Formula; Space group; Case; Method; Result
Cu2Ga3Al3; P-4m2; on the lattice of Ag2Ga3Al3; DFT-PBEsol; D(E) averaged from about 0.2 eV below to about 0.2 eV above E_F 0.371 states/eV per atom
GaAlN2; P3m1; -2% biaxial strain in the (0001) plane; PET-OMat-S (machine-learned potential); average volume per atom 10.8 A^3/atom
Sc4In3YN8; Pm; -0.8% biaxial strain in the (001) plane; DFT-HSE06; computed minimum direct energy gap 2.040 eV
Si₂GeSn; R3m; -; DFT-HSE06; computed electronic band gap 0.56 eV